rev-vdW-DF2 run on CdSn2GeO4 [Cm, No. 8] finished: ΔE_f = -1.2 eV atom⁻¹
SevenNet-l3i5 (machine-learned potential) run on Hf2ZrTiS8 [P-42m] finished: C11 = 140.2 GPa, C12 = 64.44 GPa, C13 = 65.82 GPa, C33 = 157.2 GPa, C44 = -48.24 GPa
DFT-PBEsol run on Cu2InAlO4 [P-3m1, No. 164] (remark: without LO-TO splitting) finished: highest phonon wavenumber at q = 0 (without LO–TO splitting) = 748 cm-1
PET-OMAD-S+D3(BJ) (machine-learned potential) run on In4Al2B2Sb3As5 [Amm2, No. 38] finished: ΔE_f = 0.1 eV atom⁻¹
PET-OMat-S+D3(BJ) (machine-learned potential) run on GaAl2P3 [P3m1, No. 156], (0001) in-plane biaxial strain of -0.8% finished: volume = 20 Å³/atom
PBE+D3(BJ) run on 3R-NbS2, [0001]–[11-20] shear strain: +2.25% finished: theoretical bandgap = 0.0 eV [lab value: unstrained NbS2 (2H, P63/mmc): band gap 0 eV (a metal, no gap)]
DFT-PBEsol run on Mg3ZnSe4 [R-3m, No. 166] finished: volume = 20 Å³/atom
DFT (LDA) run on stannite Cu2ZnGeS4 [I-42m] finished: volume = 18 Å³/atom
PET-OMat-S (machine-learned potential) run on GeSi5 [C2/m, No. 12], (100) in-plane biaxial strain of +3.6% finished: volume = 22 Å³/atom
DFT-r2SCAN run on Co2SiGe [P4/mmm, No. 123] finished: net magnetic moment μ = 0.5 Bohr magnetons per atom
DFT (LDA) run on Ca2ScVO6 [I4/m, No. 87], (001) in-plane biaxial strain of -2% finished: strain energy = 9.142 meV per atom, average in-plane stress (σ_xx + σ_yy)/2 (tensile > 0) = -6.957 GPa
DFT-PBEsol run on ScIn3N4 [Pm-3m] finished: ΔE_f = -0.3 eV atom⁻¹